Computed values

Formula  Symmetry  System  Theory  Remark  Result
CuInS2(11-20) surface  No. 156  3.9 Å thick  PBE  -  mean nearest-neighbour (NN) spacing 2.302 Å; z_max − z_min of the slab's atomic positions 2.501 Å; shortest interatomic distance d_min 2.235 Å
Ga2Al3As5  Cm  In substituting for Ga (site 2 of 2), 1 in 6  r²SCAN  -  unit cell dimension a 6.985 Å; length of lattice vector b 4.034 Å; lattice parameter c 16.60 Å; average bond length at the dopant site (4 nearest neighbors) 2.605 Å; volume change per atom 1.491 %
GaAlAs2  P1  S substituting for As (site 4 of 4), 1 in 16  optB88-vdW  doubtful: it includes the strain energy of another functional's geometry  ΔE_sub -0.05 eV
In2WO6  P42/mnm  (001) surface, 4.8 Å film  WC  -  IP 5.04 eV
WMoSi4  P4/mmm  -  r²SCAN  -  volume per atom 13.4 A^3/atom
Cd3Al2SnO8  No. 8  neutral O vacancy defect (site 8 of 8), 28-atom cell, chemical potentials of the pure elements  MACE-MPA-0 (machine-learned potential)  -  energy of formation 2.63 eV
Cs3RbWSeO6  P3  -  PET-OMat-S+D3(BJ) (machine-learned potential)  -  Hill-averaged shear modulus GH 6.44 GPa; E_Hill 17.55 GPa; C11 37.33 GPa; C12 17.87 GPa; C13 12.91 GPa; C33 30.86 GPa
CaPd2As2  I4/mmm  neutral As-on-Ca antisite, 25-atom cell  r²SCAN  -  mean density of states in a window of roughly ±0.4 eV centred on EF 0.382 states/eV per atom